Computed values

According to transition-state theory with Eckart tunneling on PW6B95-D3(BJ)//ωB97X-D3(BJ), the reaction of GeH<sub>4</sub> with HCOOH to form GeH<sub>3</sub>OCHO and H<sub>2</sub> in the gas phase (remark: the same calculation in ωB97M-V missed its lab check on rates) has a log10(k<sub>∞</sub>/cm³ molecule⁻¹ s⁻¹) at 100 °C of -34.1, a log10(k<sub>∞</sub>/cm³ molecule⁻¹ s⁻¹) at 200 °C of -29.6, a log10(k<sub>∞</sub>/cm³ molecule⁻¹ s⁻¹) at 300 °C of -26.7 and a log10(k<sub>∞</sub>/cm³ molecule⁻¹ s⁻¹) at 400 °C of -24.5.
According to transition-state theory with Eckart tunneling on PBE0-D3(BJ)//ωB97X-D3(BJ), the reaction SiH<sub>2</sub>I<sub>2</sub>(g) + SiH<sub>4</sub>(g) → SiH<sub>3</sub>SiH<sub>2</sub>I(g) + HI(g) (remark: not checked against measurements) has a log10(k<sub>∞</sub>/cm³ molecule⁻¹ s⁻¹) at 100 °C of -37.4, a log10(k<sub>∞</sub>/cm³ molecule⁻¹ s⁻¹) at 200 °C of -32.2, a log10(k<sub>∞</sub>/cm³ molecule⁻¹ s⁻¹) at 300 °C of -28.7 and a log10(k<sub>∞</sub>/cm³ molecule⁻¹ s⁻¹) at 400 °C of -26.2.
At the transition-state theory with Eckart tunneling on r2SCAN-D4//ωB97X-D3(BJ) level, the gas-phase ligand exchange RhCp(CO)2 + AlH3 → RhH(CO)2 + AlH2Cp (remark: not checked against measurements; in ωB97M-V at 300 °C it's limited by the products' separation, so only an upper bound; part of the path wasn't followed, so the barrier may be higher; overstated, as the saddle lies below the reactants) shows a log10(k<sub>∞</sub>/cm³ molecule⁻¹ s⁻¹) at 100 °C of -20.7, a log10(k<sub>∞</sub>/cm³ molecule⁻¹ s⁻¹) at 200 °C of -17.8, a log10(k<sub>∞</sub>/cm³ molecule⁻¹ s⁻¹) at 300 °C of -15.9 and a log10(k<sub>∞</sub>/cm³ molecule⁻¹ s⁻¹) at 400 °C of -14.6.
According to transition-state theory with Eckart tunneling on r2SCAN-D4//ωB97X-D3(BJ), the gas-phase ligand exchange Ru(EtCp)(dmpd) + AlH3 → RuH(dmpd) + AlH2(EtCp) (dmpd: 2,4-dimethylpentadienyl) (remark: not checked against measurements; in ωB97M-V at 300 °C it's limited by the products' separation, so only an upper bound; one step's saddle wasn't found in DFT) has a log10(k<sub>∞</sub>/cm³ molecule⁻¹ s⁻¹) at 100 °C of -34.3, a log10(k<sub>∞</sub>/cm³ molecule⁻¹ s⁻¹) at 200 °C of -28.3, a log10(k<sub>∞</sub>/cm³ molecule⁻¹ s⁻¹) at 300 °C of -24.4 and a log10(k<sub>∞</sub>/cm³ molecule⁻¹ s⁻¹) at 400 °C of -21.7.
At the transition-state theory with Eckart tunneling on PBE0-D3(BJ)//ωB97X-D3(BJ) level, the reaction of SiH(CH<sub>3</sub>)<sub>3</sub> with N<sub>2</sub>H<sub>4</sub> to form Si(CH<sub>3</sub>)<sub>3</sub>(NHNH<sub>2</sub>) and H<sub>2</sub> in the gas phase (remark: the same calculation in ωB97M-V missed its lab check on rates) shows a log10(k<sub>∞</sub>/cm³ molecule⁻¹ s⁻¹) at 100 °C of -35.6, a log10(k<sub>∞</sub>/cm³ molecule⁻¹ s⁻¹) at 200 °C of -31.1, a log10(k<sub>∞</sub>/cm³ molecule⁻¹ s⁻¹) at 300 °C of -28.1 and a log10(k<sub>∞</sub>/cm³ molecule⁻¹ s⁻¹) at 400 °C of -26.0.
At the transition-state theory with Eckart tunneling on PW6B95-D3(BJ)//ωB97X-D3(BJ) level, the gas-phase reaction Mo(N(CH3)2)4 + SiH3NHSiH3 → Mo(N(SiH3)2)(N(CH3)2)3 + HN(CH3)2 (second reactant: a molecular model of an imide bridge; surface modeled: silicon nitride) (remark: not checked against measurements) shows a log10(k<sub>∞</sub>/cm³ molecule⁻¹ s⁻¹) at 100 °C of -21.3, a log10(k<sub>∞</sub>/cm³ molecule⁻¹ s⁻¹) at 200 °C of -20.2, a log10(k<sub>∞</sub>/cm³ molecule⁻¹ s⁻¹) at 300 °C of -19.4 and a log10(k<sub>∞</sub>/cm³ molecule⁻¹ s⁻¹) at 400 °C of -18.8.
According to transition-state theory with Eckart tunneling on ωB97M-V//ωB97X-D3(BJ), the gas-phase oxidative addition Ru(CO)3 + CH3OH → RuH(CH3O)(CO)3 (remark: this method missed its lab check on rates; overstated, as the saddle lies below the reactants; may be far slower at low pressure) has a log10(k<sub>∞</sub>/cm³ molecule⁻¹ s⁻¹) at 100 °C of -13.3, a log10(k<sub>∞</sub>/cm³ molecule⁻¹ s⁻¹) at 200 °C of -13.5, a log10(k<sub>∞</sub>/cm³ molecule⁻¹ s⁻¹) at 300 °C of -13.7 and a log10(k<sub>∞</sub>/cm³ molecule⁻¹ s⁻¹) at 400 °C of -13.7.
According to transition-state theory with Eckart tunneling on PBE0-D3(BJ)//ωB97X-D3(BJ), the gas-phase reaction MoO2Br2 + SiF(OH)(OSiH3)2 → MoO2(OSiF(OSiH3)2)Br + HBr (second reactant: a molecular model of a silanol beside a fluoride; surface modeled: silica) (remark: not checked against measurements) has a log10(k<sub>∞</sub>/cm³ molecule⁻¹ s⁻¹) at 100 °C of -22.4, a log10(k<sub>∞</sub>/cm³ molecule⁻¹ s⁻¹) at 200 °C of -21.4, a log10(k<sub>∞</sub>/cm³ molecule⁻¹ s⁻¹) at 300 °C of -20.6 and a log10(k<sub>∞</sub>/cm³ molecule⁻¹ s⁻¹) at 400 °C of -20.1.
At the transition-state theory with Eckart tunneling on PBE0-D3(BJ)//ωB97X-D3(BJ) (ωB97X-V for some structures) level, the gas-phase reaction MoO2Br2 + Si(CH3)(OSiH3)3 → MoO2(CH3)Br + SiBr(OSiH3)3 (second reactant: a molecular model of a methyl; surface modeled: a low-k organosilicate) (remark: not checked against measurements; another of the model's groups binds in the highest saddle, which may lie too low) shows a log10(k<sub>∞</sub>/cm³ molecule⁻¹ s⁻¹) at 100 °C of -41.0, a log10(k<sub>∞</sub>/cm³ molecule⁻¹ s⁻¹) at 200 °C of -35.9, a log10(k<sub>∞</sub>/cm³ molecule⁻¹ s⁻¹) at 300 °C of -32.5 and a log10(k<sub>∞</sub>/cm³ molecule⁻¹ s⁻¹) at 400 °C of -30.1.
At the transition-state theory with Eckart tunneling on PW6B95-D3(BJ)//ωB97X-D3(BJ) level, the reaction of SiF<sub>4</sub> with CH<sub>3</sub>OH to form SiF<sub>3</sub>OCH<sub>3</sub> and HF in the gas phase (remark: the same calculation in ωB97M-V missed its lab check on rates) shows a log10(k<sub>∞</sub>/cm³ molecule⁻¹ s⁻¹) at 100 °C of -24.4, a log10(k<sub>∞</sub>/cm³ molecule⁻¹ s⁻¹) at 200 °C of -22.1, a log10(k<sub>∞</sub>/cm³ molecule⁻¹ s⁻¹) at 300 °C of -20.6 and a log10(k<sub>∞</sub>/cm³ molecule⁻¹ s⁻¹) at 400 °C of -19.5.
At the transition-state theory with Eckart tunneling on PW6B95-D3(BJ)//ωB97X-D3(BJ) level, the gas-phase ligand exchange MoH2Cp2 + AlI3 → MoHCp2I + AlHI2 (remark: not checked against measurements; the pair may be trapped as a complex) shows a log10(k<sub>∞</sub>/cm³ molecule⁻¹ s⁻¹) at 100 °C of -16.8, a log10(k<sub>∞</sub>/cm³ molecule⁻¹ s⁻¹) at 200 °C of -16.6, a log10(k<sub>∞</sub>/cm³ molecule⁻¹ s⁻¹) at 300 °C of -16.6 and a log10(k<sub>∞</sub>/cm³ molecule⁻¹ s⁻¹) at 400 °C of -16.5.
At the transition-state theory with Eckart tunneling on CCSD(T)//ωB97X-D3(BJ) level, gas-phase ligand exchange between TaBr<sub>5</sub> and AlH<sub>3</sub> to form TaHBr<sub>4</sub> and AlH<sub>2</sub>Br (remark: not checked against measurements; in ωB97M-V at 300 °C it's limited by collisions, so only an upper bound; overstated, as the saddle lies below the reactants; its basis overbinds saddles with such heavy atoms, so the barrier is probably too low) shows a log10(k<sub>∞</sub>/cm³ molecule⁻¹ s⁻¹) at 100 °C of -9.4, a log10(k<sub>∞</sub>/cm³ molecule⁻¹ s⁻¹) at 200 °C of -9.3, a log10(k<sub>∞</sub>/cm³ molecule⁻¹ s⁻¹) at 300 °C of -9.3 and a log10(k<sub>∞</sub>/cm³ molecule⁻¹ s⁻¹) at 400 °C of -9.3.
At the transition-state theory with Eckart tunneling on PW6B95-D3(BJ)//ωB97X-D3(BJ) (ωB97X-V for some structures) level, the gas-phase oxidative addition MoCp(CO)(NO) + H2O → MoHCp(OH)(CO)(NO) (remark: the same calculation in ωB97M-V missed its lab check on rates; may be far slower at low pressure) shows a log10(k<sub>∞</sub>/cm³ molecule⁻¹ s⁻¹) at 100 °C of -15.1, a log10(k<sub>∞</sub>/cm³ molecule⁻¹ s⁻¹) at 200 °C of -14.8, a log10(k<sub>∞</sub>/cm³ molecule⁻¹ s⁻¹) at 300 °C of -14.6 and a log10(k<sub>∞</sub>/cm³ molecule⁻¹ s⁻¹) at 400 °C of -14.4.
According to transition-state theory with Eckart tunneling on ωB97M-V//ωB97X-D3(BJ), the gas-phase protolysis Mo(CH2CHCH2)Cp(CO)2 + CH3OH → Mo(CH3O)Cp(CO)2 + CH3CHCH2 (remark: this method missed its lab check on rates; part of the path wasn't followed, so the barrier may be higher) has a log10(k<sub>∞</sub>/cm³ molecule⁻¹ s⁻¹) at 100 °C of -27.5, a log10(k<sub>∞</sub>/cm³ molecule⁻¹ s⁻¹) at 200 °C of -24.8, a log10(k<sub>∞</sub>/cm³ molecule⁻¹ s⁻¹) at 300 °C of -23.0 and a log10(k<sub>∞</sub>/cm³ molecule⁻¹ s⁻¹) at 400 °C of -21.7.
At the transition-state theory with Eckart tunneling on PBE0-D3(BJ)//ωB97X-D3(BJ) level, the gas-phase protolysis Ir(EtCp)(cod) + HI → Ir(cod)I + EtCpH (EtCpH: 1-ethylcyclopentadiene, cod: 1,5-cyclooctadiene) (remark: the same calculation in ωB97M-V missed its lab check on rates) shows a log10(k<sub>∞</sub>/cm³ molecule⁻¹ s⁻¹) at 100 °C of -21.4, a log10(k<sub>∞</sub>/cm³ molecule⁻¹ s⁻¹) at 200 °C of -19.8, a log10(k<sub>∞</sub>/cm³ molecule⁻¹ s⁻¹) at 300 °C of -18.8 and a log10(k<sub>∞</sub>/cm³ molecule⁻¹ s⁻¹) at 400 °C of -18.1.
At the transition-state theory with Eckart tunneling on PBE0-D3(BJ)//ωB97X-D3(BJ) level, the gas-phase oxygen transfer Ir(acac)(CO)2 + N2O → IrO(acac)(CO)2 + N2 (acac: acetylacetonate) (remark: the same calculation in ωB97M-V missed its lab check on rates) shows a log10(k<sub>∞</sub>/cm³ molecule⁻¹ s⁻¹) at 100 °C of -39.3, a log10(k<sub>∞</sub>/cm³ molecule⁻¹ s⁻¹) at 200 °C of -33.7, a log10(k<sub>∞</sub>/cm³ molecule⁻¹ s⁻¹) at 300 °C of -30.0 and a log10(k<sub>∞</sub>/cm³ molecule⁻¹ s⁻¹) at 400 °C of -27.4.
At the transition-state theory with Eckart tunneling on PW6B95-D3(BJ)//ωB97X-D3(BJ) level, the gas-phase reaction MoCl5 + cyclo[OSiH2OSiH2OSiH2OSiH2] → Mo(OSiH2OSiH2OSiH2OSiH2Cl)Cl4 (second reactant: a molecular model of a siloxane ring of four Si; surface modeled: silica) (remark: not checked against measurements) shows a log10(k<sub>∞</sub>/cm³ molecule⁻¹ s⁻¹) at 100 °C of -21.8, a log10(k<sub>∞</sub>/cm³ molecule⁻¹ s⁻¹) at 200 °C of -20.7, a log10(k<sub>∞</sub>/cm³ molecule⁻¹ s⁻¹) at 300 °C of -19.9 and a log10(k<sub>∞</sub>/cm³ molecule⁻¹ s⁻¹) at 400 °C of -19.3.
At the transition-state theory with Eckart tunneling on r2SCAN-D4//ωB97X-D3(BJ) level, the gas-phase reaction Al(CH3)3 + Si(OH)3(Si(OH)3) → Al(Si(OH)3)(CH3)2 + Si(OH)3(CH3) (second reactant: a molecular model of an oxygen vacancy, which is an Si-Si bond; surface modeled: silica) (remark: not checked against measurements; the pair has a much lower bound form, so the molecule may stay on the site instead; another of the model's groups binds in the highest saddle, which may lie too low) shows a log10(k<sub>∞</sub>/cm³ molecule⁻¹ s⁻¹) at 100 °C of -23.9, a log10(k<sub>∞</sub>/cm³ molecule⁻¹ s⁻¹) at 200 °C of -22.2, a log10(k<sub>∞</sub>/cm³ molecule⁻¹ s⁻¹) at 300 °C of -21.1 and a log10(k<sub>∞</sub>/cm³ molecule⁻¹ s⁻¹) at 400 °C of -20.4.
At the transition-state theory with Eckart tunneling on r2SCAN-D4//ωB97X-D3(BJ) level, the gas-phase abstraction Si(CH3)3(N(CH3)2) + OH → Si(CH2)(CH3)2(N(CH3)2) + H2O shows a log10(k<sub>∞</sub>/cm³ molecule⁻¹ s⁻¹) at 100 °C of -9.7, a log10(k<sub>∞</sub>/cm³ molecule⁻¹ s⁻¹) at 200 °C of -10.3, a log10(k<sub>∞</sub>/cm³ molecule⁻¹ s⁻¹) at 300 °C of -10.8 and a log10(k<sub>∞</sub>/cm³ molecule⁻¹ s⁻¹) at 400 °C of -11.1.
At the transition-state theory with Eckart tunneling on PBE0-D3(BJ)//ωB97X-D3(BJ) level, the abstraction reaction GeCl<sub>4</sub> + SiH<sub>3</sub> → GeCl<sub>3</sub> + SiH<sub>3</sub>Cl in the gas phase shows a log10(k<sub>∞</sub>/cm³ molecule⁻¹ s⁻¹) at 100 °C of -13.5, a log10(k<sub>∞</sub>/cm³ molecule⁻¹ s⁻¹) at 200 °C of -13.2, a log10(k<sub>∞</sub>/cm³ molecule⁻¹ s⁻¹) at 300 °C of -13.0 and a log10(k<sub>∞</sub>/cm³ molecule⁻¹ s⁻¹) at 400 °C of -12.9.
At the transition-state theory with Eckart tunneling on PBE0-D3(BJ)//ωB97X-D3(BJ) level, the gas-phase ligand exchange Mo(CH2CHCH2)Cp(CO)2 + Zn(C2H5)2 → Mo(C2H5)Cp(CO)2 + Zn(CH2CHCH2)(C2H5) (remark: not checked against measurements) shows a log10(k<sub>∞</sub>/cm³ molecule⁻¹ s⁻¹) at 100 °C of -33.4, a log10(k<sub>∞</sub>/cm³ molecule⁻¹ s⁻¹) at 200 °C of -29.8, a log10(k<sub>∞</sub>/cm³ molecule⁻¹ s⁻¹) at 300 °C of -27.4 and a log10(k<sub>∞</sub>/cm³ molecule⁻¹ s⁻¹) at 400 °C of -25.8.
At the transition-state theory with Eckart tunneling on PW6B95-D3(BJ)//ωB97X-D3(BJ) level, the gas-phase reaction HF + cyclo[OSiH2OSiH2] → HOSiH2OSiH2F (second reactant: a molecular model of a siloxane ring of two Si; surface modeled: silica) (remark: not checked against measurements) shows a log10(k<sub>∞</sub>/cm³ molecule⁻¹ s⁻¹) at 100 °C of -16.3, a log10(k<sub>∞</sub>/cm³ molecule⁻¹ s⁻¹) at 200 °C of -15.6, a log10(k<sub>∞</sub>/cm³ molecule⁻¹ s⁻¹) at 300 °C of -15.0 and a log10(k<sub>∞</sub>/cm³ molecule⁻¹ s⁻¹) at 400 °C of -14.6.
At the transition-state theory with Eckart tunneling on PW6B95-D3(BJ)//ωB97X-D3(BJ) level, the gas-phase reaction WF6 + Si(CH3)(OSiH3)3 → W(CH3)F5 + SiF(OSiH3)3 (second reactant: a molecular model of a methyl; surface modeled: a low-k organosilicate) (remark: not checked against measurements) shows a log10(k<sub>∞</sub>/cm³ molecule⁻¹ s⁻¹) at 100 °C of -45.4, a log10(k<sub>∞</sub>/cm³ molecule⁻¹ s⁻¹) at 200 °C of -39.2, a log10(k<sub>∞</sub>/cm³ molecule⁻¹ s⁻¹) at 300 °C of -35.2 and a log10(k<sub>∞</sub>/cm³ molecule⁻¹ s⁻¹) at 400 °C of -32.3.
At the transition-state theory with Eckart tunneling on PW6B95-D3(BJ)//ωB97X-D3(BJ) level, the gas-phase reaction MoH2Cp2 + Si(NH2)3 → MoHCp2 + SiH(NH2)3 (second reactant: a molecular model of a K centre, which is a threefold Si with an unpaired electron; surface modeled: silicon nitride) (remark: not checked against measurements; overstated, as the saddle lies below the reactants) shows a log10(k<sub>∞</sub>/cm³ molecule⁻¹ s⁻¹) at 100 °C of -9.5, a log10(k<sub>∞</sub>/cm³ molecule⁻¹ s⁻¹) at 200 °C of -9.8, a log10(k<sub>∞</sub>/cm³ molecule⁻¹ s⁻¹) at 300 °C of -10.5 and a log10(k<sub>∞</sub>/cm³ molecule⁻¹ s⁻¹) at 400 °C of -11.2.